{"compound": "amorphous Al2O3 bearing 7.2 OH groups per square nanometer", "system": "C atom (in C2F3O2; bonded to 3 F and C) of reacted CF3COOH (split into C2F3O2 (on Al) and H (on O)), adsorbed at an areal density of 0.90/nm²", "method": "r2SCAN ΔSCF on r2SCAN+rVV10 geometries", "remark": "its lab check passed, but had no case like this; one small patch, and a learned potential made the glass; the surface is metastable, as it has a lower form; other products may be lower", "C 1s BE (vs. E_vac of the adsorbate-free surface, one-point calibration to experiment) [eV]": 297.75}
{"compound": "Mo(110)-(2×1) with 0.5 ML of O in threefold hollow sites", "system": "C atom (in C4H10Al; bonded to 2 H, C and Al; one of 2 alike) of reacted AlEt3 (split into C4H10Al (on O) and C2H5 (on Mo)), adsorbed at an areal density of 0.89/nm²", "method": "RPBE ΔSCF on r2SCAN+rVV10 geometries", "remark": "its lab check passed, but had no case like this; other products may be lower", "C 1s BE (vs. EF, one-point calibration to experiment) [eV]": 283.25}
{"compound": "bare Si(100), with buckled dimers (p(2×2))", "system": "C atom (in C6H16NSi; bonded to H, 2 C and N; one of 2 alike) of reacted SiH3(NiPr2) (split into C6H16NSi (on Si) and H (on Si)), coverage 0.85 per nm²", "method": "PBEsol ΔSCF on r2SCAN+rVV10 geometries", "remark": "its lab check passed, but had no case like this; other products may be lower", "C 1s BE (vs. E_vac of the adsorbate-free surface, one-point calibration to experiment) [eV]": 291.28}
{"compound": "hydroxylated m-HfO2(-111) slab with 2.3 singly coordinated and 2.3 bridge-bonded OH groups per nm² of surface", "system": "C atom (bonded to O and 2 C, and to O of the surface) of intact adsorbed hexafluoroacetylacetone (enol), adsorbed at an areal density of 0.76/nm²", "method": "r2SCAN ΔSCF on r2SCAN+rVV10 geometries", "remark": "its lab check passed, but had no case like this; at best metastable, as a reacted form is lower; a bond of the surface opens", "C 1s BE (vs. E_vac of the adsorbate-free surface, one-point calibration to experiment) [eV]": 294.12}